DFT results

According to BEEF-vdW, MgNi2Pd2Sc4 (I4/mmm, No. 139) has a net magnetic moment of 0.00 μB per atom.
At the r²SCAN level, Li2Ac3Rh7 (R-3m) shows a volume of 18.6 Å³ per atom.